{"compound": "ordered AlAs0.25P0.75", "space_group": "P3m1", "method": "r2SCAN+rVV10", "calculated Eg [eV]": 1.99}
{"compound": "BiRh2(10-12) surface", "space_group": "P6_3/mmc", "method": "r2SCAN+rVV10", "work function Φ [eV]": 4.31}
{"compound": "CsSi13P3", "space_group": "Pmmn", "method": "r2SCAN+rVV10", "ρ [g/cm3]": 2.65, "decomposition energy ΔEd (compound minus competing phases) [meV atom⁻¹]": 14, "cohesion energy [eV per atom]": 4.51}
{"compound": "Al5CoZr3", "space_group": "P-3m1", "method": "r2SCAN", "maximum magnetic moment on an individual atom [μB]": 1.39, "Js [T]": 0.00, "abs((N_↑ − N_↓)/(N_↑ + N_↓)) at EF [%]": 0.00, "energetic preference for ferromagnetism over the lowest-lying alternative ordering [meV per magnetic atom]": -7}
{"compound": "Al3Zr4La2C3(13-2) surface", "space_group": "C2/m", "method": "r2SCAN", "surface formation energy [J/m²]": 1.47}
{"compound": "TaKSeS", "space_group": "P6_3mc", "method": "r2SCAN+rVV10", "atomic volume [Å3/atom]": 20.9}
{"compound": "SrBi4Te4", "space_group": "P-3m1", "method": "r2SCAN+rVV10", "incompressibility [GPa]": 35}
{"compound": "CuLi4B4", "space_group": "P-3m1", "method": "r2SCAN+rVV10", "ρ [g/cm3]": 2.24, "decomposition energy ΔEd (compound minus competing phases) [meV atom⁻¹]": 129, "cohesion energy [eV per atom]": 4.05, "total density of states (TDOS) at EF [per eV per atom]": 0.18}
{"compound": "MoO3", "space_group": "Cc", "method": "DD-r2SCANH with spin-orbit coupling", "calculated Eg [eV]": 4.67, "observed": "MoO3 (Pnma): band gap = 2.9 eV (crystalline)"}
{"compound": "MgHf3O", "space_group": "Pm-3m", "system": "(211) surface", "method": "r2SCAN+rVV10", "work function Φ [eV]": 3.79}
{"compound": "Ir4TaGe", "space_group": "I4/mmm", "method": "r2SCAN", "ρ [g/cm3]": 19.31, "decomposition energy ΔEd (compound minus competing phases) [meV atom⁻¹]": 162, "cohesion energy [eV per atom]": 7.17, "total density of states (TDOS) at EF [per eV per atom]": 0.33}
{"compound": "Ba3SrAg8Si4S16", "space_group": "F222", "method": "DD-RSH-CAM with spin-orbit coupling", "calculated Eg [eV]": 2.44}
{"compound": "MgK3CsBr6", "space_group": "R-3c", "method": "r2SCAN+rVV10", "atomic volume [Å3/atom]": 33.8}
{"compound": "La4SrO2N3", "space_group": "R-3m", "method": "r2SCAN+rVV10", "ΔEf [eV per atom]": -2.23}
{"compound": "SnCr2F8", "space_group": "P-1", "method": "r2SCAN", "ρ [g/cm3]": 4.01, "decomposition energy ΔEd (compound minus competing phases) [meV atom⁻¹]": 4, "cohesion energy [eV per atom]": 4.48}
{"compound": "CuZr4C2(0001) surface", "space_group": "P6_3/mmc", "method": "r2SCAN", "surface formation energy [J/m²]": 1.65}
{"compound": "PtTi2B3", "space_group": "P-3m1", "method": "r2SCAN", "ρ [g/cm3]": 8.62, "decomposition energy ΔEd (compound minus competing phases) [meV atom⁻¹]": 96, "cohesion energy [eV per atom]": 6.59, "total density of states (TDOS) at EF [per eV per atom]": 0.19}
{"compound": "hafnium digermanide", "space_group": "P6_222", "method": "r2SCAN+rVV10", "weighted surface energy of the Wulff shape [J/m²]": 1.46, "equilibrium morphology flatness": 1, "elongation of the equilibrium crystal shape": 1.14, "equilibrium crystal shape (ECS) sphericity Ψ": 0.92, "formation energy of a 5-nanometer particle [eV per atom]": -0.253}
{"compound": "TaSbO5(100) surface", "space_group": "P2_1/c", "method": "r2SCAN", "E_vac − E_VBM [eV]": 6.93}
{"compound": "MoBiTlO5", "space_group": "P-1", "method": "r2SCAN", "shear modulus μ [GPa]": 12, "tensile modulus [GPa]": 31}
{"compound": "NaLa12Sn2VO24", "space_group": "R3", "system": "temperature: 300", "method": "PET-MAD, anharmonic (SCPH), on a structure that the potential relaxed and DFT didn't", "lattice anharmonicity σ at 300 K (SCPH with a machine-learned force field, zero-point effects omitted)": 0.27}
{"compound": "Ti2Ge3As", "space_group": "Amm2", "method": "r2SCAN", "atomic volume [Å3/atom]": 16.4}
{"compound": "ZnCd6Sb2Te4(10-6) surface", "space_group": "C2/c", "method": "r2SCAN+rVV10", "surface formation energy [J/m²]": 0.38}
{"compound": "AlIr3Ti2(0001) surface", "space_group": "P-3m1", "method": "r2SCAN", "work function Φ [eV]": 4.76}